Simulation summary

Task: estimate the vdW-DF-C09 result for PF4 in P1.
Answer: calculated VBM–CBM gap 5.72 eV

Task: estimate the r2SCAN result for Ag3Rh3Ir6Al4 in Cm (at 2 GPa).
Answer: DOS within ~0.4 eV of EF 0.801 states/eV per atom

Q: What does rVV10 give for CaPt2GeSi in P4/nmm?
A: The DOS within ~0.2 eV of EF is 0.504 states/eV per atom.

Task: estimate the PET-OMat-S (machine-learned potential) result for Zn2MgBa in R3m.
Answer: Hill shear modulus 12.33 GPa, E_Hill 31.80 GPa, C11 60.42 GPa, C12 15.22 GPa, C13 12.55 GPa and C33 34.28 GPa